First-principles data

1. monoclinic (P21/c) HfO2 with Cd on 9.38% of the cation sites and compensating vacancies on 4.69% of the O sites, stress-free, one quasi-random Hf29Cd3O61 cell: DFT (r2SCAN) ⟨ε^S⟩, static relative permittivity 17.9, lowest principal clamped static permittivity ε^S 15.5, intermediate principal static dielectric constant at constant strain 18.4, largest principal static dielectric constant at fixed strain 19.7
2. Sr5Ti4O13 (Ruddlesden-Popper), (001) film at -2% biaxial strain, space group Ccce, the ideal Ruddlesden-Popper cell's axes a ≤ b, single domain at 0 K and fixed strain: DFT (LDA) (remark: the same calculation in r2SCAN+rVV10 missed its lab check) mean static relative permittivity 73.8, total (electronic + ionic) out-of-plane dielectric constant 61.9, static dielectric constant along a 79.8, b-axis static dielectric constant 79.8, static dielectric constant along c 61.9
3. scandium-doped Hf0.75Zr0.25O2, monoclinic P21/c polymorph, 6.25% cation-site substitution, 1.56% of O sites vacant as compensation, unstressed, disorder represented by a single Hf23Zr7Sc2O63 quasirandom cell: DFT (LDA) ⟨ε^S⟩, static relative permittivity 17.6, lowest principal clamped static permittivity ε^S 14.7, intermediate principal static dielectric constant at constant strain 18.3, largest principal static dielectric constant at fixed strain 20.0
4. HfO2 (polar orthorhombic Pca2₁) doped with Sc on 6.25% of the cation sublattice and charge-balanced by vacancies on 1.56% of O sites, (111) thin film under +3% biaxial strain, one quasirandom Hf30Sc2O63 supercell: DFT (r2SCAN) (remark: not checked against measurements) ⟨ε^S⟩, static relative permittivity 29.7, out-of-plane static dielectric constant at fixed strain 26.6, mean optical dielectric constant 4.63, εaa(0) at fixed strain, a being the long axis 20.4, constant-strain static dielectric constant, b-axis component 30.1, εcc(0) at fixed strain, c being the polar axis 38.6
5. tetragonal (P42/nmc) Hf0.5Zr0.5O2:Gd,F with Gd at a cation-site fraction of 6.25% and F at an anion-site fraction of 3.12%, unstressed, disorder represented by a single Hf15Zr15Gd2O62F2 quasirandom cell: DFT (LDA) (remark: the same calculation in r2SCAN+rVV10 missed its lab check) ⟨ε^S⟩, static relative permittivity 41.6, lowest principal clamped static permittivity ε^S 21.2, intermediate principal static dielectric constant at constant strain 49.6, largest principal static dielectric constant at fixed strain 53.8
6. calcium-doped TiO2 anatase (1 Ca in place of titanium and 1 vacant oxygen site in 16 formula units), space group P1, lowest-energy configuration sampled, fully relaxed at zero pressure, a ≤ b in the parent anatase frame, single domain, strain held fixed, 0 K: DFT (PBEsol) (remark: the same calculation in r2SCAN+rVV10 missed its lab check; functionals give different space groups; the cell is polar, so this may be a frozen ferroelectric's response) mean static relative permittivity 48.4, static dielectric constant along a 62.9, b-axis static dielectric constant 55.8, static dielectric constant along c 26.6
7. tetragonal (P42/nmc) Hf0.5Zr0.5O2:Gd,F with Gd at a cation-site fraction of 3.12% and F at an anion-site fraction of 1.56%, unstressed, disorder represented by a single Zr16Hf15GdO63F quasirandom cell: r2SCAN+rVV10 (remark: this method missed its lab check; functionals disagree widely) ⟨ε^S⟩, static relative permittivity 66.0, lowest principal clamped static permittivity ε^S 18.1, intermediate principal static dielectric constant at constant strain 84.8, largest principal static dielectric constant at fixed strain 95.0
8. t-Hf0.75Zr0.25O2:La (P42/nmc) with 6.25% La on the cation sublattice and 1.56% charge-compensating V_O on the O sublattice, unstressed, disorder represented by a single Hf23Zr7La2O63 quasirandom cell: hybrid DFT (HSE06) (remark: the same calculation in r2SCAN+rVV10 missed its lab check; the tetragonal cell is distorted, and is tetragonal only on average; the cell is held, and may deform if free; linear only in small fields) ⟨ε^S⟩, static relative permittivity 30.7, lowest principal clamped static permittivity ε^S 24.2, intermediate principal static dielectric constant at constant strain 33.3, largest principal static dielectric constant at fixed strain 34.5
9. polar orthorhombic (Pca21) HfO2 with La on 6.25% of the cation sites and compensating vacancies on 1.56% of the O sites, (111) film at +2% biaxial strain, one quasi-random Hf30La2O63 cell: r2SCAN+rVV10 (remark: not checked against measurements) ⟨ε^S⟩, static relative permittivity 25.3, out-of-plane static dielectric constant at fixed strain 23.5, mean optical dielectric constant 4.69, εaa(0) at fixed strain, a being the long axis 21.2, constant-strain static dielectric constant, b-axis component 26.1, εcc(0) at fixed strain, c being the polar axis 28.7
10. Hf0.5Zr0.5O2 (polar orthorhombic Pca2₁) doped with Be on 3.12% of the cation sublattice and charge-balanced by vacancies on 1.56% of O sites, unstressed, disorder represented by a single Zr16Hf15BeO63 quasirandom cell: hybrid DFT (HSE06) ⟨ε^S⟩, static relative permittivity 22.4, εaa(0) at fixed strain, a being the long axis 19.2, constant-strain static dielectric constant, b-axis component 23.9, εcc(0) at fixed strain, c being the polar axis 24.0
11. t-Hf0.5Zr0.5O2:Mg (P42/nmc) with 3.12% Mg on the cation sublattice and 1.56% charge-compensating V_O on the O sublattice, epitaxially strained to the (111) plane of the polar phase at +1% biaxial strain, in its own lowest-energy orientation, single Zr16Hf15MgO63 SQS: DFT (r2SCAN) (remark: the same calculation in r2SCAN+rVV10 missed its lab check; the tetragonal cell is distorted, and is tetragonal only on average) ⟨ε^S⟩, static relative permittivity 36.5, static permittivity normal to the film at fixed strain, with its fourfold axis at about 55° to the film's normal 33.6, lowest principal clamped static permittivity ε^S 19.9, intermediate principal static dielectric constant at constant strain 41.7, largest principal static dielectric constant at fixed strain 48.0
12. Ge-doped monoclinic Hf0.5Zr0.5O2 (P21/c) with 6.25% of cation sites substituted, epitaxially strained to the (111) plane of the polar phase at +1% biaxial strain, in its own lowest-energy orientation, single Hf15Zr15Ge2O64 SQS: DFT (PBEsol) (remark: not checked against measurements; the monoclinic phase is strongly distorted) ⟨ε^S⟩, static relative permittivity 36.2, clamped out-of-plane static permittivity, long axis ≈55° and twofold axis ≈55° from the film normal, normal within its acute angle 24.5, mean optical dielectric constant 5.11, lowest principal clamped static permittivity ε^S 18.6, intermediate principal static dielectric constant at constant strain 27.2, largest principal static dielectric constant at fixed strain 62.6
13. rutile TiO2 with 1 S for O in 8 formula units, stress-free, space group Cm, the ideal rutile cell's axes a ≤ b, single domain at 0 K and fixed strain: r2SCAN+rVV10 with PBEsol's Born charges and ε∞ (remark: this method missed its lab check; the cell is polar, so this may be a frozen ferroelectric's response; undoped rutile TiO2 comes out much too soft) mean static relative permittivity 79.8, static dielectric constant along a 69.2, b-axis static dielectric constant 66.5, static dielectric constant along c 104
14. Hf0.5Zr0.5O2 (polar orthorhombic Pca2₁) doped with Bi on 18.8% of the cation sublattice and charge-balanced by vacancies on 4.69% of O sites, unstressed, disorder represented by a single Hf13Zr13Bi6O61 quasirandom cell: DFT (PBEsol) (remark: the polar phase is strongly distorted) ⟨ε^S⟩, static relative permittivity 30.7, εaa(0) at fixed strain, a being the long axis 27.9, constant-strain static dielectric constant, b-axis component 32.2, εcc(0) at fixed strain, c being the polar axis 32.1
15. tetragonal (P42/nmc) HfO2 co-doped with Al on 12.5% and Ti on 6.25% of the cation sites, with compensating vacancies on 3.12% of the O sites, unstressed, disorder represented by a single Hf26Al4Ti2O62 quasirandom cell: DFT (LDA) (remark: the same calculation in r2SCAN+rVV10 missed its lab check; the tetragonal cell is distorted, and is tetragonal only on average) ⟨ε^S⟩, static relative permittivity 25.8, lowest principal clamped static permittivity ε^S 19.7, intermediate principal static dielectric constant at constant strain 26.8, largest principal static dielectric constant at fixed strain 30.9
16. monoclinic (P21/c) ZrO2 with N on 3.12% of the anion sites and compensating vacancies on 1.56% of the O sites, stress-free, Zr32O61N2 cell: DFT (r2SCAN) ⟨ε^S⟩, static relative permittivity 20.2, lowest principal clamped static permittivity ε^S 17.1, intermediate principal static dielectric constant at constant strain 21.2, largest principal static dielectric constant at fixed strain 22.2